Calculated properties

Task: estimate the LDA result for La2 Mg1 Pt2 (C2/m).
Answer: calculated bandgap 0.0 eV

Q: What does r²SCAN0 give for PbFCl-type BaFI?
A: The calculated bandgap is 6.1 eV.

Task: estimate the r²SCAN result for HfPtZn2 (Fm-3m).
Answer: calculated bandgap 0.0 eV

Q: What does HSE give for Ag2 Al2 S1 Se2 Te1 (P1)?
A: The calculated bandgap is 2.3 eV.

Q: What does optB88-vdW give for In1 Sb3 Se1 Te5 (R3m) (remark: doubtful: the gap is so narrow that the bands may be crossed or inverted)?
A: The calculated bandgap is 0.0 eV.

Task: estimate the DD-RSH-CAM result for Cd3 Hg1 S1 Se3 (Cm).
Answer: calculated bandgap 1.4 eV

Q: What does GGA-PBEsol give for Cd2Fe3Si (R-3m) (+2.4% biaxial strain in the (0001) plane)?
A: The calculated bandgap is 0.0 eV.

Task: estimate the r²SCANh result for Cs2NaInI4 (P2/m) (+3% biaxial strain in the (001) plane).
Answer: calculated bandgap 3.5 eV

Task: estimate the PBEsol+DMFT result for ZrNbN2 (Pmma).
Answer: calculated bandgap 0.0 eV

Q: What does GGA-PBEsol give for Ag3 Au1 La2 Si4 (C222)?
A: The calculated bandgap is 0.0 eV.

Q: What does HSE give for In5 N2 P3 (R3m)?
A: The calculated bandgap is 0.0 eV.

Q: What does HSE give for MoW3 (Immm) (-2% biaxial strain in the (010) plane)?
A: The calculated bandgap is 0.0 eV.

Task: estimate the r²SCAN+rVV10 result for O3 Pd1 Te1 (P2₁/m) (+0.5% (001) biaxial strain).
Answer: calculated bandgap 0.8 eV

Q: What does GW (G0W0@HSE06) give for Ag1 C1 N1 Se1 (Pnnm)?
A: The calculated bandgap is 3.7 eV.

Q: What does HSE06+D3(BJ) give for Zr3Ti3Te4 (Amm2) (-1% uniaxial strain along [100])?
A: The calculated bandgap is 0.0 eV.

Task: estimate the AM05 result for Al1 N4 Sc2 Y1 (P3m1).
Answer: calculated bandgap 1.9 eV

Q: What does HSE give for Cd1 Mg1 S4 Zn2 (I-42m) (-1.5% strain applied along the [110] axis)?
A: The calculated bandgap is 3.2 eV.

Task: estimate the HSE03+SOC result for Al1 Cu1 Ti1 Zn1 (F-43m).
Answer: calculated bandgap 0.0 eV

Q: What does LC-ωPBE give for Sb2 Se2 Te1 (R3m)?
A: The calculated bandgap is 4.5 eV.

Task: estimate the r²SCAN+rVV10 result for As1 Au1 (P4/nmm).
Answer: calculated bandgap 0.0 eV

Q: What does DD-r²SCANH give for Sc2SrSnO6 (R3) (on the lattice of Sc2CaSnO6)?
A: The calculated bandgap is 6.2 eV.

Task: estimate the r²SCAN result for cubic Na₃SbS₄.
Answer: calculated bandgap 2.4 eV

Q: What does DD-PBE0 give for Ga2STe2 (I41md)?
A: The calculated bandgap is 1.8 eV.

Task: estimate the revPBE0 result for half-Heusler TiPtGe (F-43m) (+2% uniaxial strain along [111], other dimensions held).
Answer: calculated bandgap 2.2 eV

Task: estimate the GW (G0W0@HSE06) result for Ba2CdB2O6 (C2/m) (+1% uniaxial strain along [010]).
Answer: calculated bandgap 5.9 eV

Task: estimate the r²SCAN+D3(BJ) result for HfSSe (P3m1) (-2.4% biaxial strain in the (0001) plane, other dimensions held).
Answer: calculated bandgap 0.2 eV

Q: What does LDA give for BaCu2Ni (R3m)?
A: The calculated bandgap is 0.0 eV.

Task: estimate the optB88-vdW result for Pt2CuAl2 (P3m1) (on the lattice of Ni2CuAl2).
Answer: calculated bandgap 0.0 eV

Task: estimate the HSE result for Cd5 Hg3 S8 (P3m1) (-3% (0001) biaxial strain).
Answer: calculated bandgap 1.2 eV

Task: estimate the HSE12s result for B1 Ca1 Pd3 (P4mm).
Answer: calculated bandgap 0.0 eV

Q: What does DD-RSH-CAM give for Al1 Au1 S2 (P4₂/m)?
A: The calculated bandgap is 5.1 eV.

Task: estimate the GGA-PBEsol result for Ge1 Sn3 Zr8 (I4mm).
Answer: calculated bandgap 0.0 eV